{"compound": "(012) FeCoB₂ surface", "space_group": "P2₁/m, #11", "method": "r²SCAN", "surface energy [J/m2]": 2.13}
{"compound": "(0001) Ru₃Os surface", "space_group": "P6₃/mmc, #194", "method": "r²SCAN", "surface energy [J/m2]": 2.91}